DFT results

- AgZn5AlSn (R3m): PBE+D3(BJ) volume per atom 17.3 Å³/atom